Computed values

formula; space group; case; functional; remark; result; measured
CdPtSn; F-43m; on the lattice of MgPtSn; MACE-MPA-0 (machine-learned potential); -; bulk modulus 103 GPa; -
Cr2Ru3Rh3Hg4; Pmmm; on the lattice of Cr2Ru3Rh3Zn4; PBEsol; -; "average distance from each atom to its closest neighbor 2.523 Å; mean Hg-site bond distance (CN = 14) 2.781 Å"; -
Pt5Al6; Immm; -; SCAN; -; mean density of states in a window of roughly ±0.4 eV centred on E_F 0.298 states/eV per atom; -
cinnabar cadmium(II) telluride; P3121; +1.5% shear strain between [11-20] and [1-100]; HSE06; -; calculated lowest direct band-gap energy E_dir 1.106 eV; unstrained CdTe (F-43m): band gap 1.45 eV (298 K)
CoPd3Sn4; P-3m1; on the lattice of CoCu3Sn4; r2SCAN+rVV10; -; mean density of states in a window of roughly ±0.2 eV centred on E_F 0.422 states/eV per atom; -
Ti3Co5; Cmmm; -; r²SCAN; doubtful: it includes the strain energy of another functional's geometry; formation energy per atom -0.26 eV per atom; -
In2GaBNP3; P1; -; r²SCAN; -; mean atomic volume 17.5 A^3/atom; -
ordered Hf0.5Zr0.5Fe2; P-3m1; on the lattice of HfTiFe4; LDA; -; net spin moment 0.85 μ_B/atom; -